{"formula": "BeGa2O4", "sg": "P2_1/m", "xc": "r2SCAN", "static dielectric constant": 7.5}
{"formula": "KMg2F5", "sg": "P-62m", "xc": "r2SCAN", "static dielectric constant": 6.4}
{"formula": "Li2Nd2Ti3O10", "sg": "P21/c", "xc": "r2SCAN", "static dielectric constant": 93.9}
{"formula": "Ba2TiSnO6", "sg": "Fm-3m", "xc": "r2SCAN", "static dielectric constant": 29.8}
{"formula": "orthorhombic BaCeO3", "sg": "Pnma", "xc": "r2SCAN", "static dielectric constant": 28.7}
{"formula": "Na3AlF6", "sg": "R3", "xc": "r2SCAN+rVV10", "static dielectric constant": 5.9, "experimental value": "Na3AlF6 (P21/c): static permittivity = 6 (bulk value)"}
{"formula": "YLF (LiYF4)", "xc": "r2SCAN+rVV10", "static dielectric constant": 7.7}
{"formula": "ScAlO3", "sg": "R3m", "xc": "r2SCAN", "static dielectric constant": 13.9}
{"formula": "PbICl", "sg": "Pnma", "xc": "r2SCAN+rVV10", "static dielectric constant": 71.3}
{"formula": "CaSnP2Se6", "sg": "Pc", "xc": "r2SCAN", "static dielectric constant": 21.0}
{"formula": "ThB2P2O10", "sg": "Cc", "xc": "r2SCAN", "static dielectric constant": 6.6}
{"formula": "LiNpO4", "sg": "R-3m", "xc": "r2SCAN", "static dielectric constant": 29.6}